1. ferroelectric orthorhombic hafnium oxide, C on the O site, O site with 3 Hf ligands, mean bond length 2.10 Å, net spin moment 1 μB when the charge is +1 and 0 μB when it is 0, metastable geometry at charge +1: hybrid DFT (HSE06) (remark: such energies were too low in their lab check) vertical photoluminescence energy for electron capture at charge +1 1.94 eV, E_opt (vertical), electron photoionization to the conduction band from charge 0 4.22 eV, E_em for hole capture at q = 0 (vertical, if radiative) 1.87 eV, vertical valence-band-to-defect transition energy, initial charge +1 4.15 eV
2. Σ3 (112)[1-10] symmetric tilt grain boundary in fluorite CoSi2 with P at the Co site, 0.96 solute atoms/nm²: DFT-PBEsol (remark: not checked against measurements) E_seg at the most stable site vs. the same site type in bulk CoSi2 (negative if bound) -0.59 eV